## Ga2SrSe2Te2 (space group Cccm, no. 66), neutral vacant Ga site, 28-atom supercell
HISS results
calculated maximum gap around the Fermi energy: 1.746 eV
calculated HOMO-LUMO energy gap ΔEHL: 0.036 eV
net magnetic moment of the simulation cell (spin only): 1 μ_B
highest spin moment of any atom: 0.161 μ_B

## V2SrP4O14 (space group P-1, no. 2), Sb-for-P substitution (site 1 of 2), substituted fraction x = 1/8
PBEsol results
calculated maximum gap around the Fermi energy: 2.053 eV
calculated HOMO-LUMO energy gap ΔEHL: 0.000 eV

## Rh2BaF12 (space group P-1, no. 2), O-for-F substitution (site 2 of 6), substituted fraction x = 1/24
r²SCAN results
calculated maximum gap around the Fermi energy: 1.046 eV
calculated HOMO-LUMO energy gap ΔEHL: 0.277 eV

## H4MnO2Br2 (space group C2/m, no. 12), neutral interstitial Mn, 36-atom supercell
PBEsol results
remark: not the ground state
calculated maximum gap around the Fermi energy: 1.091 eV
calculated HOMO-LUMO energy gap ΔEHL: 1.091 eV

## GaSI (space group Pmn2_1, no. 31), neutral vacant S site, 36-atom supercell
M06-SX results
remark: doubtful
calculated maximum gap around the Fermi energy: 0.962 eV

## ordered Cd0.5Zn0.5I2 (space group P-4m2, no. 115), Cu-for-Zn substitution, substituted fraction x = 1/4
DSH results
calculated maximum gap around the Fermi energy: 3.305 eV
calculated HOMO-LUMO energy gap ΔEHL: 0.000 eV

## ordered RbNa0.5Li0.5Te (space group P-4m2, no. 115), I-for-Te substitution, substituted fraction x = 1/8
r²SCAN results
calculated maximum gap around the Fermi energy: 2.442 eV
calculated HOMO-LUMO energy gap ΔEHL: 0.000 eV

## ordered Ga0.5Al0.5P0.5As0.5 (space group P3m1, no. 156), neutral As-on-Al antisite defect, 36-atom supercell
evGW0@r²SCAN results
calculated maximum gap around the Fermi energy: 0.989 eV
calculated HOMO-LUMO energy gap ΔEHL: 0.989 eV

## RuAsSe (space group P2_1, no. 4), Bi-for-As substitution (site 1 of 2), substituted fraction x = 1/12
PBEsol results
calculated maximum gap around the Fermi energy: 0.699 eV
calculated HOMO-LUMO energy gap ΔEHL: 0.699 eV

## GaVO4 (space group Pnc2), Si substituting for Ga, 25% Si
DD-RSH-CAM results
remark: doubtful
calculated maximum gap around the Fermi energy: 3.701 eV

## zinc molybdate (space group P2/c, no. 13)
LDA results
calculated maximum gap around the Fermi energy: 2.302 eV
calculated HOMO-LUMO energy gap ΔEHL: 2.302 eV
experimental value: band gap = 3.22 eV (wolframite)

## Zn3Be2Se5 (space group R3m, no. 160), neutral vacant Se site (site 3 of 5), 40-atom supercell
HISS results
calculated maximum gap around the Fermi energy: 2.104 eV
calculated HOMO-LUMO energy gap ΔEHL: 2.104 eV